Relaxed structures from a DFT study of Cu substituting for Mo at the coincidence interface of tetragonal MoSi2(110) with Si-terminated 3C-SiC(111)

They can include metastable forms and reference structures, such as a clean host or a free molecule. Learned potentials proposed many of the starting structures, and made any amorphous part.

A periodic cell (C36CuMo23Si84), relaxed in r2SCAN with the first 30 atoms held:
144
Lattice="9.0347 0 0 4.4959 7.8367 0 -0.4958 0.0552 24.0466" pbc="T T T"
Si 1.462 2.623 20.817
Si 4.448 2.596 20.824
Si 2.939 5.212 20.77
Si 4.48 7.847 20.835
Si 7.48 7.832 20.814
Si 10.461 7.825 20.773
Si 7.458 2.603 20.939
Si 5.952 5.205 20.933
Si 8.965 5.215 20.911
C 11.989 6.964 21.324
C 2.941 1.724 21.387
C 5.919 1.68 21.503
C 4.384 4.33 21.497
C 7.455 4.339 21.492
C 10.521 4.354 21.494
C 8.992 6.992 21.493
C 9.02 1.738 21.565
C 5.98 6.989 21.563
Si 11.907 6.914 23.203
Si 2.877 1.684 23.277
Si 9.576 2.962 23.502
Mo 2.838 4.301 23.549
Si 7.32 6.858 23.499
Mo 5.127 0.347 23.55
Mo 0.604 0.367 23.583
Si 7.329 1.659 23.645
Si 5.136 2.99 23.623
Si 5.071 5.556 23.643
Mo 7.377 4.29 23.733
Si 9.638 5.598 23.667
Si 2.199 0.974 1.702
Si 2.228 3.595 1.736
Si 4.476 7.524 1.708
Si 8.983 7.533 1.731
Si 6.714 0.952 1.769
Mo 4.463 2.288 1.777
Mo 8.989 2.289 1.813
Si 6.731 3.601 1.825
Si 4.427 4.904 1.77
Si 8.981 4.902 1.822
Mo 6.721 6.209 1.811
Mo 11.242 6.211 1.806
Mo 1.081 0.349 4.042
Mo 5.597 0.354 4.04
Si 3.34 1.66 4.004
Si 7.868 1.662 4.027
Si 5.574 2.955 4.015
Si 10.098 2.954 4.031
Si 5.6 5.586 4.028
Si 10.124 5.588 4.025
Si 7.831 6.878 4.026
Si 12.352 6.878 4.03
Mo 3.33 4.268 4.053
Mo 7.851 4.27 4.065
Si 2.197 1.016 6.275
Si 6.702 1.016 6.284
Mo 4.453 2.337 6.264
Mo 8.969 2.319 6.311
Si 2.196 3.639 6.292
Si 6.723 3.633 6.293
Si 4.449 4.942 6.287
Si 8.971 4.945 6.308
Mo 6.719 6.253 6.305
Mo 11.224 6.254 6.303
Si 4.447 7.557 6.293
Si 8.977 7.568 6.285
Cu 5.608 0.359 8.548
Si 3.309 1.703 8.488
Si 5.585 3.025 8.503
Mo 3.32 4.3 8.513
Mo 1.068 0.37 8.559
Si 7.918 1.716 8.589
Si 10.095 2.985 8.605
Mo 7.858 4.301 8.57
Si 5.594 5.611 8.572
Si 10.131 5.585 8.611
Si 7.794 6.872 8.575
Si 12.364 6.88 8.599
Mo 4.484 2.324 10.585
Si 2.235 1.02 10.767
Si 6.713 1.012 10.784
Mo 8.98 2.338 10.835
Si 2.244 3.625 10.815
Si 6.695 3.636 10.83
Si 4.463 4.945 10.759
Mo 6.725 6.268 10.784
Mo 11.228 6.28 10.759
Si 8.989 7.589 10.813
Si 8.988 4.972 10.983
Si 4.466 7.543 10.998
Si 4.469 2.538 13.119
Si 1.395 2.547 13.231
Si 7.536 2.567 13.247
Si 2.924 5.188 13.211
Si 6.026 5.213 13.223
Si 7.419 7.698 13.209
Si 10.501 7.718 13.222
Si 8.977 5.135 13.31
Si 4.463 7.776 13.362
C 2.946 1.658 13.791
C 5.993 1.668 13.815
C 4.475 4.302 13.798
C 7.474 4.288 13.948
C 10.493 4.278 13.918
C 8.966 6.896 13.885
C 8.985 1.674 13.988
C 5.951 6.907 13.995
C 11.99 6.899 13.956
Si 2.955 1.686 15.719
Si 5.985 1.693 15.746
Si 4.47 4.312 15.735
Si 8.987 1.701 15.849
Si 7.471 4.303 15.814
Si 10.484 4.297 15.793
Si 5.962 6.92 15.845
Si 8.964 6.915 15.782
Si 11.984 6.916 15.828
C 1.473 0.835 16.441
C 4.465 0.831 16.375
C 7.476 0.829 16.445
C 2.968 3.425 16.379
C 5.963 3.432 16.42
C 4.457 6.039 16.442
C 10.466 6.042 16.422
C 8.976 3.445 16.467
C 7.471 6.042 16.46
Si 1.468 0.849 18.312
Si 4.465 0.843 18.274
Si 7.479 0.844 18.324
Si 2.959 3.447 18.276
Si 5.966 3.451 18.332
Si 7.464 6.05 18.348
Si 4.456 6.061 18.321
Si 10.464 6.058 18.302
Si 8.964 3.459 18.353
C 1.446 2.593 18.941
C 4.459 2.58 18.934
C 2.942 5.188 18.901
C 4.466 7.818 18.946
C 7.464 7.8 18.939
C 10.46 7.807 18.902
C 7.466 2.569 19.007
C 5.944 5.197 19.003
C 8.977 5.2 19.001

A slab (C36CuMo23Si84, net moment 8.6 μB), relaxed in r2SCAN with the first 30 atoms held:
144
Lattice="9.0347 0 0 4.4959 7.8367 0 0 0 34.61" pbc="T T F"
Si 11.976 5.209 14.015
Si 10.463 7.821 14.015
Si 9.02 0.008 14.079
Si 4.449 2.593 14.068
Si 10.499 2.619 14.06
Si 7.482 7.828 14.06
Si 7.46 2.6 14.18
Si 5.953 5.201 14.18
Si 8.967 5.21 14.155
C 2.943 1.721 14.632
C 11.991 6.961 14.568
C 5.921 1.676 14.744
C 4.386 4.327 14.744
C 7.457 4.336 14.736
C 10.523 4.35 14.737
C 8.995 6.988 14.737
C 9.022 1.736 14.808
C 5.981 6.987 14.808
Si 11.908 6.913 16.448
Si 2.877 1.683 16.521
Si 9.576 2.962 16.745
Si 7.32 6.857 16.745
Mo 5.128 0.347 16.794
Mo 0.604 0.366 16.828
Mo 2.838 4.3 16.794
Si 7.329 1.659 16.888
Si 5.136 2.991 16.867
Si 5.072 5.556 16.888
Si 9.637 5.598 16.912
Mo 7.377 4.289 16.978
Si 4.469 2.605 6.506
Si 7.476 2.604 6.51
Si 10.484 2.603 6.498
Si 5.964 5.214 6.51
Si 8.971 5.213 6.507
Si 11.987 5.213 6.515
Si 7.46 7.823 6.498
Si 10.472 7.829 6.515
Si 13.486 7.828 6.512
C 2.959 1.731 7.111
C 5.972 1.733 7.138
C 8.983 1.733 7.133
C 4.461 4.343 7.138
C 7.469 4.343 7.14
C 10.478 4.341 7.129
C 5.959 6.955 7.133
C 8.965 6.954 7.129
C 11.98 6.955 7.133
Si 2.959 1.73 9.01
Si 5.973 1.734 9.038
Si 8.983 1.734 9.032
Si 4.462 4.343 9.038
Si 7.467 4.341 9.04
Si 10.474 4.339 9.029
Si 5.959 6.954 9.032
Si 8.961 6.951 9.028
Si 11.979 6.955 9.033
C 4.46 0.86 9.647
C 2.951 3.466 9.647
C 10.469 6.08 9.649
C 1.459 0.862 9.651
C 7.482 0.861 9.663
C 5.968 3.473 9.685
C 8.97 3.472 9.678
C 4.455 6.086 9.663
C 7.46 6.078 9.678
Si 1.461 0.863 11.542
Si 4.463 0.858 11.535
Si 2.951 3.469 11.535
Si 10.466 6.078 11.539
Si 7.483 0.861 11.558
Si 5.969 3.474 11.591
Si 8.961 3.474 11.582
Si 4.456 6.087 11.558
Si 7.458 6.069 11.582
C 11.978 5.209 12.14
C 10.464 7.823 12.14
C 4.457 2.598 12.178
C 7.468 2.582 12.243
C 10.475 2.604 12.176
C 5.942 5.218 12.243
C 8.975 5.215 12.227
C 7.457 7.815 12.176
C 13.499 7.835 12.183
Si 1.71 1.006 18.998
Si 10.775 3.627 19.024
Si 8.491 7.565 19.026
Si 13.023 7.558 19.004
Si 6.226 0.985 19.06
Mo 3.976 2.319 19.079
Mo 8.501 2.322 19.103
Si 6.242 3.633 19.12
Si 3.94 4.936 19.062
Si 8.489 4.935 19.117
Mo 6.23 6.243 19.104
Mo 10.752 6.244 19.105
Mo 0.602 0.362 21.343
Mo 5.113 0.365 21.346
Si 2.862 1.673 21.311
Si 7.385 1.675 21.315
Si 5.087 2.964 21.323
Si 9.618 2.968 21.317
Mo 2.848 4.28 21.346
Si 5.114 5.598 21.326
Si 9.64 5.601 21.318
Si 7.345 6.891 21.328
Si 11.87 6.891 21.327
Mo 7.363 4.285 21.363
Si 1.72 1.012 23.586
Si 6.228 1.009 23.577
Mo 3.98 2.322 23.608
Mo 8.5 2.324 23.582
Si 6.24 3.634 23.596
Si 10.77 3.639 23.578
Si 3.966 4.931 23.596
Si 8.487 4.935 23.596
Mo 6.23 6.242 23.62
Mo 10.749 6.243 23.608
Si 8.493 7.553 23.598
Si 13.012 7.552 23.59
Si 7.375 1.672 25.784
Si 9.625 2.974 25.784
Mo 0.59 0.38 25.853
Mo 5.141 0.378 25.869
Si 2.869 1.674 25.887
Si 5.093 2.972 25.887
Mo 2.823 4.269 25.869
Mo 7.373 4.266 25.853
Si 5.119 5.598 25.89
Si 9.632 5.6 25.889
Si 7.341 6.886 25.889
Si 11.865 6.884 25.887
Cu 8.501 2.324 27.807
Mo 3.982 2.323 28.039
Mo 6.231 6.241 28.029
Mo 10.748 6.242 28.04
Si 1.719 0.979 28.135
Si 6.245 3.667 28.134
Si 8.456 4.947 28.136
Si 13.04 7.536 28.134
Si 6.215 1 28.156
Si 10.784 3.646 28.156
Si 3.942 4.916 28.168
Si 8.519 7.566 28.167
